Simulation summary

formula; symmetry; system; functional; electron effective mass [electron masses]
monoclinic ordered ZnSe0.5S0.25Te0.25; Pm; -1.5% biaxial strain in the (010) plane; PBE+D4; 0.12